DFT results

Q: What does r2SCAN give for SiC (space group F-43m) (in shear on (001) along [110], other stresses relaxed)?
A: The shortest Si-C distance (among the unstrained crystal's neighbours, at the highest stress) is 1.78 Å and the longest Si-C distance (among the unstrained crystal's neighbours, at the highest stress) is 2.20 Å.